DFT results

Crystal; Space group; System; Theory; Remark; Result
orthorhombic VAuK2S4; #70; 197Au Mössbauer parameters; r²SCAN+rVV10; -; "quadrupole splitting (Au) -1.65 mm/s; field gradient Vzz (Au) -15.5 ×10²¹ V/m²; field gradient's asymmetry (Au) 0.15"
Ba2(BO3)Br; P-3m1; F on O's site, in the growth that favours it most; r²SCAN with HSE06 band edges; further charges may be stable; formation energy with Fermi level in mid gap 0.27 eV
cubic C(110)/orthorhombic YF3(010) junction; -; -; r²SCAN+rVV10; -; "work of separation 0.30 J/m²; interface dipole -0.07 eV"
orthorhombic ZrCaO3; #63; valence-band holes; HSE06+SOC; -; "highest power factor over relaxation time (300 K) 28 ×10¹⁰ W/(m K² s); highest power factor over relaxation time (600 K) 47 ×10¹⁰ W/(m K² s); highest power factor over relaxation time (900 K) 51 ×10¹⁰ W/(m K² s)"